First-principles data

crystal  case  method  remark  result
H_i in amorphous InGaZnO4 generated with a cooling rate of 270 K/ps  168-atom sample no. 4  HSE06 hybrid DFT  a learned potential made the glass; the activation energy is too high, to judge by measurements; the highest saddle's energy is only estimated  long-range migration barrier from the lowest-energy site, charge state +1 1.43 eV
H interstitial in amorphous In-Zn-O (In:Zn = 5:1)  174-atom sample no. 7  HISS  a learned potential made the glass; the activation energy is too high, to judge by measurements  long-range migration barrier from the lowest-energy site, charge state +1 1.43 eV
V_O in amorphous In-Ga-O (In:Ga = 1:2 at. ratio)  180-atom sample no. 3  r2SCAN meta-GGA  a learned potential made the glass; not checked against measurements  long-range migration barrier from the lowest-energy site, charge state +2 1.02 eV
H interstitial in amorphous In-Ga-Zn-O (In:Ga:Zn = 1:2:1)  mean over samples  HSE06 hybrid DFT  a learned potential made the glass; the activation energy is too high, to judge by measurements  long-range migration barrier from the lowest-energy site, charge state +1 1.38 eV
H interstitial in amorphous In-Ga-Zn-O (In:Ga:Zn = 1:4:1)  174-atom sample no. 7  r2SCAN meta-GGA  a learned potential made the glass; the activation energy is too high, to judge by measurements  long-range migration barrier from the lowest-energy site, charge state +1 1.24 eV
oxygen vacancy in amorphous In2O3  mean over samples  HISS  a learned potential made the glass; not checked against measurements  long-range migration barrier from the lowest-energy site, charge state +2 1.29 eV
H interstitial in amorphous Ga-Zn-O (Ga:Zn = 1:5)  150-atom sample no. 6  HSE06 (relaxed in HSE06)  a learned potential made the glass; the activation energy is too high, to judge by measurements  long-range migration barrier from the lowest-energy site, charge state +1 1.42 eV
H interstitial in amorphous Ga-Zn-O (Ga:Zn = 1:2)  156-atom sample no. 3  r2SCAN meta-GGA  a learned potential made the glass; the activation energy is too high, to judge by measurements  long-range migration barrier from the lowest-energy site, charge state +1 1.48 eV
V_O in amorphous In-Zn-O (In:Zn = 1:1 at. ratio)  162-atom sample no. 7  HISS  a learned potential made the glass; not checked against measurements; corrected for the glass's own relaxation  long-range migration barrier from the lowest-energy site, charge state +2 1.58 eV
interstitial H in amorphous In-Ga-Zn oxide (In:Ga:Zn = 1:3:2)  168-atom sample no. 8  DD-PBE0  a learned potential made the glass; the activation energy is too high, to judge by measurements  long-range migration barrier from the lowest-energy site, charge state +1 1.30 eV
H interstitial in amorphous In-Ga-Zn-O (In:Ga:Zn = 1:1:4)  156-atom sample no. 1  HSE06 hybrid DFT  a learned potential made the glass; the activation energy is too high, to judge by measurements  long-range migration barrier from the lowest-energy site, charge state +1 1.22 eV
V_O in amorphous In-Ga-O (In:Ga = 1:5 at. ratio)  180-atom sample no. 7  r2SCAN meta-GGA  a learned potential made the glass; not checked against measurements  long-range migration barrier from the lowest-energy site, charge state +2 1.37 eV
H interstitial in amorphous In-Ga-Zn-O (In:Ga:Zn = 3:1:1)  168-atom sample no. 5  HSE06 (relaxed in HSE06)  a learned potential made the glass; the activation energy is too high, to judge by measurements  long-range migration barrier from the lowest-energy site, charge state +1 1.36 eV
oxygen vacancy in amorphous Ga2O3  180-atom sample no. 5  HISS  a learned potential made the glass; not checked against measurements  long-range migration barrier from the lowest-energy site, charge state +2 2.55 eV
H interstitial in amorphous In-Ga-Zn-O (In:Ga:Zn = 4:2:3)  168-atom sample no. 1  HSE06 hybrid DFT  a learned potential made the glass; the activation energy is too high, to judge by measurements; the highest saddle's energy is only estimated  long-range migration barrier from the lowest-energy site, charge state +1 1.62 eV
V_O in amorphous In-Ga-O (In:Ga = 2:1 at. ratio)  180-atom sample no. 5  r2SCAN meta-GGA  a learned potential made the glass; not checked against measurements; corrected for the glass's own relaxation  long-range migration barrier from the lowest-energy site, charge state +2 1.15 eV
H interstitial in amorphous In-Ga-Zn-O (In:Ga:Zn = 1:3:6)  mean over samples  HSE06 hybrid DFT  a learned potential made the glass; the activation energy is too high, to judge by measurements  long-range migration barrier from the lowest-energy site, charge state +1 1.24 eV
missing oxygen atom in amorphous In-Ga-Zn oxide with In, Ga and Zn in the atomic ratio 3:2:1  174-atom sample no. 6  HSE06 (relaxed in HSE06)  a learned potential made the glass; not checked against measurements  long-range migration barrier from the lowest-energy site, charge state +2 1.46 eV
H interstitial in amorphous In-Zn-O (In:Zn = 2:1)  168-atom sample no. 2  DD-PBE0  a learned potential made the glass; the activation energy is too high, to judge by measurements  long-range migration barrier from the lowest-energy site, charge state +1 1.37 eV
missing oxygen atom in amorphous In-Ga-Zn oxide with In, Ga and Zn in the atomic ratio 2:3:1  mean over samples  r2SCAN meta-GGA  a learned potential made the glass; not checked against measurements  long-range migration barrier from the lowest-energy site, charge state +2 1.57 eV
H interstitial in amorphous In-Ga-Zn-O (In:Ga:Zn = 10:1:1)  177-atom sample no. 7  DD-PBE0  a learned potential made the glass; the activation energy is too high, to judge by measurements  long-range migration barrier from the lowest-energy site, charge state +1 1.45 eV
missing oxygen atom in amorphous In-Ga-Zn oxide with In, Ga and Zn in the atomic ratio 3:1:2  168-atom sample no. 3  r2SCAN meta-GGA  a learned potential made the glass; not checked against measurements; corrected for the glass's own relaxation  long-range migration barrier from the lowest-energy site, charge state +2 1.35 eV
missing oxygen atom in amorphous In-Ga-Zn oxide with In, Ga and Zn in the atomic ratio 2:1:1  171-atom sample no. 4  HSE06 hybrid DFT  a learned potential made the glass; not checked against measurements; the highest saddle's energy is only estimated; corrected for the glass's own relaxation  long-range migration barrier from the lowest-energy site, charge state +2 1.11 eV
V_O in amorphous Ga-Zn-O (Ga:Zn = 2:1 at. ratio)  168-atom sample no. 8  HSE06 (relaxed in HSE06)  a learned potential made the glass; not checked against measurements; the highest saddle's energy is only estimated; corrected for the glass's own relaxation  long-range migration barrier from the lowest-energy site, charge state +2 1.51 eV